Mo(NH$_{2}$)(HF)F* → Mo(NH$_{2}$)F* + HF* on the Mo/N-terminated β-Mo$_{2}$N(001) surface by RPBE//rev-vdW-DF2 (remark: the top lies below the separated reactants or products) -> activation barrier from the adsorbed reactant 0.02 eV
amorphous SiO2 with 4.1 OH per nm², band of the Si-O stretch of O bonded to Hf and Si (mixed with the bend of OH bonded to Hf and Si; motion of the slab's own bonds; the lower in wavenumber of 2 such; one mode per cell) at the reacting site before the step O-H* + (O)2HfCl2* → (O)3HfCl* + HCl (earlier: HfCl4 binds at O-H and loses Cl as HCl, then the grafted group loses Cl as HCl to another O-H), 1.5 nm² cell by r2SCAN+rVV10 (remark: not checked against measurements; one small patch, and a learned potential made the glass) -> infrared intensity (per cell, field normal to the surface) 13 km/mol
pristine NiSi(010) in the Pnma setting with b as the smallest lattice parameter, C atom (bonded to 3 H and N; one of 3 alike) of intact adsorbed AlH3(NMe3), surface coverage 0.89 nm⁻² by PBEsol ΔSCF on r2SCAN+rVV10 geometries (remark: not checked against measurements; the thin slab distorts; the surface is metastable, as it has a lower form; at best metastable, as a reacted form is lower; the hole is probably overscreened in this small cell) -> core-level C 1s binding-energy shift (relative to C bonded to 3 H and N in gaseous AlH3(NMe3), after adding the adsorbate-free surface's work function) 0.01 eV
InGaZnO4 (P2/m), vacancy of Ga next to a vacancy of O, Ga and Zn ordered in rows, charge 0, spin 1/2, on the O site with 2 Ga and 2 Zn at a mean 1.99 Å, about C1 symmetry, nucleus: O with 2 Ga at 1.88 to 2.17 Å and 2 Zn at 1.99 to 2.00 Å, 2.55 Å from the atom with the most spin by PBEsol on HSE06 geometries (remark: the sign means little, as η is near 1) -> quadrupole coupling eQVzz/h of ¹⁷O -2.44 MHz
amorphous multicomponent oxide with In, Ga and Zn cations in a mole ratio of 1:3:6, Zn atom (bonded to 5 O; to 4 O without the defect; 2.46 Å from the defect) at interstitial H (charge -1; as a hydroxyl; nearest metals Zn at 2.5 Å, Ga at 2.5 Å, In at 2.6 Å, Zn at 2.6 Å and Zn at 2.9 Å) by r²SCAN (remark: not checked against measurements; a learned potential made the glass; metals trap two of the electrons, and in HSE06 such forms are almost never as stable as charge +1; includes a lasting rearrangement of the glass; without the cell's charged background, about 0.2 eV higher per unit of positive charge; with the core hole its sign may differ) -> initial-state Zn 1s binding-energy shift (relative to its element's mean in the defect-free film) -0.05 eV, initial-state Zn 1s binding-energy shift (relative to the same atom without the defect) -0.41 eV
Sn_Ga-H complex near the a-HfO$_{2}$/a-InGa$_{3}$Zn$_{2}$O$_{8}$ interface, 2.6 Å from interface 1 on the amorphous InGa$_{3}$Zn$_{2}$O$_{8}$ side by r²SCAN (remark: one site in one model; includes a wider rearrangement of the stack; not checked against measurements) -> binding energy (positive if bound) relative to interstitial H 4.9 Å into the amorphous InGa3Zn2O8 (Fermi level at the VBM of amorphous InGa3Zn2O8) 0.28 eV, binding energy (positive if bound) relative to interstitial H 4.9 Å into the amorphous InGa3Zn2O8 (Fermi level at the CBM of amorphous InGa3Zn2O8) 0.28 eV
clean GaAs(001)-c(4×4)β, neutral P atom on As's site, 1.28 nm² cell by RPBE//r2SCAN+rVV10 (remark: r2SCAN+rVV10 missed its lab check) -> segregation energy from the eighth atomic layer to the top atomic layer (negative if favourable) 0.42 eV, segregation energy from the eighth atomic layer to the second atomic layer (a fourfold site next to two anions) (negative if favourable) 0.11 eV, segregation energy from the eighth atomic layer to the second atomic layer (a threefold site next to one anion) (negative if favourable) 0.26 eV, segregation energy from the eighth atomic layer to the fourth atomic layer (negative if favourable) -0.09 eV, segregation energy from the eighth atomic layer to the sixth atomic layer (negative if favourable) 0.01 eV
tetragonal rutile SnO$_{2}$, vacant Sn site adjacent to H in an interstitial position, -3 charge state, slightly distorted from Cs to C1 symmetry by HSE06 at r2SCAN's lattice (remark: further local modes may be missing) -> bond length H-O (at the defect) 0.977 Å, distance H···O (to the nearest acceptor that the defect's H faces) 2.403 Å
Hf2Ga (I4/mcm), r2SCAN structure by r2SCAN + Boltzmann transport with a constant relaxation time (remark: this method missed its lab check on Hall coefficients for a constant mean free path) -> ordinary weak-field Hall coefficient at 295 K (negative if electron-like) (field along a) 1.07 ×10⁻¹⁰ m³/C, ordinary weak-field Hall coefficient at 295 K (negative if electron-like) (field along c) 6.00 ×10⁻¹⁰ m³/C, ordinary weak-field Hall coefficient at 295 K (negative if electron-like) (averaged over directions) 2.71 ×10⁻¹⁰ m³/C
amorphous multicomponent oxide with In, Ga and Zn cations in a mole ratio of 1:2:1, Ga atom (bonded to 5 O at 1.85 to 2.09 Å), quenched structure 3, no defects by LAK on r2SCAN geometries (remark: such values missed their lab check; a learned potential made the glass) -> quadrupole coupling C_Q of ⁷¹Ga 16.5 MHz
first intermediate in the aqueous cleavage of the Si-O bond of Si(OPO(OH)2)(OSiH3)2-OSiH3 (a cluster model of SiO2) by acid hydrolysis with H3O⁺, 3 further explicit waters, etchant at 1 mol/L, associative path; at this point: adduct by ωB97M-V/SMD//B3LYP-D4 -> Si-O Wiberg bond order (bond to the leaving group) 0.69, intrinsic atomic orbital charge on the central Si 1.88 e, intrinsic atomic orbital charge on the leaving O -1.00 e
α-NaHg, crystal structure from r2SCAN, cell edges c, a, b in order of increasing length by LAK -> ballistic conductance per area (across the (001) plane) 0.477 ×10¹⁵ S/m², ballistic conductance per area (across the (100) plane) 0.433 ×10¹⁵ S/m², ballistic conductance per area (across the (010) plane) 0.274 ×10¹⁵ S/m², ballistic conductance per area (across the (110) plane) 0.405 ×10¹⁵ S/m², ballistic conductance per area (across the (101) plane) 0.486 ×10¹⁵ S/m², ballistic conductance per area (across the (011) plane) 0.449 ×10¹⁵ S/m²